formula & space group & theory & remark & hole effective mass m$_{h}$* harmonically averaged over directions [m₀] \\
\hline
silver tantalum fluoride (AgTaF$_{6}$) & R-3m & GGA-PBEsol & doubtful & 3.564 \\